1. SbO(PO4) [C2/c]: r2SCAN with spin-orbit coupling r2SCAN+SOC band gap 3.80 eV
2. NpLi5O6 [C2/m]: r2SCAN with spin-orbit coupling r2SCAN+SOC band gap 1.01 eV
3. sulvanite NbCu3Te4: r2SCAN with spin-orbit coupling r2SCAN+SOC band gap 1.00 eV
4. NaAs4O6I [P6/mmm]: r2SCAN with spin-orbit coupling r2SCAN+SOC band gap 2.99 eV
5. PbKOF [P4/nmm]: r2SCAN with spin-orbit coupling r2SCAN+SOC band gap 3.23 eV
6. SnCsI3 [Cmcm]: r2SCAN with spin-orbit coupling r2SCAN+SOC band gap 1.69 eV